Compound	System	Functional	Remark	Segregation energy from an interstitial site in bulk TiSi2 (negative if bound) (most stable site) [eV]
C54 TiSi₂(001)/Ti-terminated TiN(111) coincidence interface containing interstitial C	1 solute atom/1.38 nm², supercell matching 7:19 surface cells, rotation θ = 4.2°, ε(TiN) = -3.1%, -3.6%, with a < b < c	PBEsol	not checked against measurements; an idealized interface, with no sites tried inside the TiN; the host has moments that may be an artifact; the interface was relaxed in a higher electronic state	-2.40